Calculated properties

amorphous In-Ga-O with In:Ga = 1:5, O atom (bonded to 1 In and 2 Ga; 2.96 Å from the defect) at interstitial H (charge -1; as a hydroxyl; nearest metals Ga at 2.2 Å, Ga at 2.3 Å, In at 2.7 Å, Ga at 3.3 Å and Ga at 3.6 Å) | HSE06 on r2SCAN geometries (remark: such values missed their lab check; a learned potential made the glass; the structure isn't a minimum in HSE06; it may ionize in a larger cell; metals trap two of the electrons, and in HSE06 such forms are almost never as stable as charge +1) | quadrupole coupling C_Q of ¹⁷O 5.83 MHz
amorphous InGaZnO₄, O atom (bonded to 2 In and 1 Ga; 3.53 Å from the defect) at an O vacancy holding two H (charge 0; as one H on metal and a hydroxyl; the missing O was bonded to 3 In; nearest metals In at 2.0 Å, In at 2.2 Å, In at 2.3 Å, Zn at 3.0 Å and In at 3.2 Å) | HSE06 on r2SCAN geometries (remark: such values missed their lab check; a learned potential made the glass; includes a lasting rearrangement of the glass) | quadrupole coupling C_Q of ¹⁷O 5.76 MHz
amorphous Ga-Zn oxide (Ga:Zn = 1:1), O atom (bonded to 2 Ga and 1 Zn; 3.69 Å from the defect) at interstitial H (charge +1; as a hydroxyl; nearest metals Ga at 2.4 Å, Ga at 2.4 Å, Zn at 2.5 Å, Zn at 2.6 Å and Zn at 2.9 Å) | DFT (r2SCAN) (remark: such values missed their lab check; a learned potential made the glass) | quadrupole coupling C_Q of ¹⁷O 6.15 MHz | field-gradient asymmetry η 0.37
amorphous In-Ga-O with In:Ga = 1:2, O atom (bonded to 1 In and 2 Ga; to 2 In and 2 Ga without the defect; 3.15 Å from the defect) at interstitial H (charge +1; as a hydroxyl; nearest metals Ga at 2.3 Å, Ga at 2.4 Å, In at 2.8 Å, Ga at 3.0 Å and Ga at 3.0 Å) | LAK on r2SCAN geometries (remark: such values missed their lab check; a learned potential made the glass) | quadrupole coupling C_Q of ¹⁷O 4.37 MHz
amorphous 1:4:1 indium-gallium-zinc oxide, O atom (bonded to 1 In, 1 Ga and 2 Zn; 2.88 Å from the defect) at an O vacancy holding one H (charge +1; as H on metal; the missing O was bonded to 1 In, 1 Ga and 1 Zn; nearest metals Ga at 2.1 Å, Zn at 2.1 Å, In at 2.7 Å, Ga at 2.7 Å and Zn at 3.1 Å) | LAK on r2SCAN geometries (remark: such values missed their lab check; a learned potential made the glass) | quadrupole coupling C_Q of ¹⁷O 1.55 MHz
amorphous Ga-Zn-O with Ga:Zn = 5:1, O atom (bonded to 2 Ga and 1 Zn; 3.17 Å from the defect) at interstitial H (charge -1; as a hydroxyl; nearest metals Zn at 2.3 Å, Ga at 2.3 Å, Ga at 2.4 Å, Ga at 2.7 Å and Ga at 3.0 Å) | HSE06 on r2SCAN geometries (remark: such values missed their lab check; a learned potential made the glass; metals trap two of the electrons; includes a lasting rearrangement of the glass) | quadrupole coupling C_Q of ¹⁷O 2.78 MHz
amorphous In-Ga-O with In:Ga = 2:1, O atom (bonded to 2 In and 1 Ga at 1.90 to 2.18 Å), no defects, quench #3 | HSE06 on r2SCAN geometries (remark: such values missed their lab check; a learned potential made the glass) | quadrupole coupling C_Q of ¹⁷O 3.71 MHz
amorphous In-Zn-O with In:Zn = 2:1, O atom (bonded to 4 In at 2.20 to 2.33 Å), no defects, quench #4 | DFT (r2SCAN) (remark: such values missed their lab check; a learned potential made the glass) | quadrupole coupling C_Q of ¹⁷O -1.93 MHz | field-gradient asymmetry η 0.36
amorphous 3:1:1 indium-gallium-zinc oxide, O atom (bonded to 2 In and 1 Ga; 3.43 Å from the defect) at interstitial H (charge -1; as H on metal; nearest metals In at 1.8 Å, In at 2.0 Å, Ga at 3.2 Å, Zn at 3.3 Å and Ga at 3.5 Å) | HSE06 on r2SCAN geometries (remark: such values missed their lab check; a learned potential made the glass; usually not the lowest form at this charge) | quadrupole coupling C_Q of ¹⁷O 3.97 MHz
amorphous In-Ga-Zn oxide (In:Ga:Zn = 3:2:1), O atom (bonded to 2 In, 1 Ga and 1 Zn; 3.08 Å from the defect) at an O vacancy (charge +2; the missing O was bonded to 2 In, 1 Ga and 1 Zn; nearest metals In at 2.3 Å, In at 2.3 Å, Ga at 2.3 Å, Zn at 2.4 Å and Ga at 3.6 Å) | HSE06 on r2SCAN geometries (remark: such values missed their lab check; a learned potential made the glass; includes a lasting rearrangement of the glass) | quadrupole coupling C_Q of ¹⁷O -3.19 MHz
amorphous Ga₂O₃, O atom (bonded to 3 Ga; 3.67 Å from the defect) at interstitial H (charge -1; as H on metal; nearest metals Ga at 1.7 Å, Ga at 1.8 Å, Ga at 2.6 Å, Ga at 2.9 Å and Ga at 3.2 Å) | DFT (r2SCAN) (remark: such values missed their lab check; a learned potential made the glass; usually not the lowest form at this charge) | quadrupole coupling C_Q of ¹⁷O 5.23 MHz | field-gradient asymmetry η 0.34